Simulation summary

We ran DFT (r2SCAN) on GaSc3O (No. 63) and found that its mass per unit volume is 4.399 g/cm³, its mean nearest-neighbour distance is 2.362 angstrom, its a-axis length is 3.357 angstrom, its lattice parameter b is 11.38 angstrom, its lattice constant c is 8.721 angstrom and its mean nearest-neighbour (NN) distance of scandium for a coordination number of 2 is 2.248 angstrom.
When aluminum on the nickel site in NiZrSi (No. 129) (1 out of 8) is calculated with DFT (r2SCAN), the a-axis length is 3.767 angstrom, the lattice constant c is 6.453 angstrom, the ⟨d⟩ from the doped site to its 12 NNs is 2.667 angstrom and the volume change per atom is 1.191 %.
When chalcopyrite silver indium sulfide is calculated with DD-RSH-CAM, the calculated max. energy gap near EF is 1.860 eV and the calculated HOMO-LUMO gap is 1.860 eV. Experiment gives AgInS2 (I-42d) a band gap of 1.87 eV (tetragonal chalcopyrite).
When Sc7Ge2Te2 (No. 44) is calculated with DFT (r2SCAN), the a-axis length is 4.006 angstrom, the lattice parameter b is 13.89 angstrom, the lattice constant c is 8.883 angstrom, the mass per unit volume is 4.803 g/cm³, the mean nearest-neighbour distance is 2.802 angstrom and the mean nearest-neighbour (NN) distance of germanium for a coordination number of 9 is 2.903 angstrom.
When the Ni4GeSi (100) surface (No. 31) (thickness t = 7.5 Å) is calculated with DFT (LDA), the workfunction is 5.05 eV.
We ran HISS on Y2InN (Cmcm) and found that its calculated VBM–CBM gap is 0.00 eV.
We ran PET-OMat-S (machine-learned potential) on In3MgCaSr3 (No. 160) and found that its V/N is 33.1 Å3/atom.
We ran optB88-vdW on AlHg2LiSe4 (No. 82) and found that its calculated max. energy gap near EF is 1.097 eV and its calculated HOMO-LUMO gap is 1.097 eV.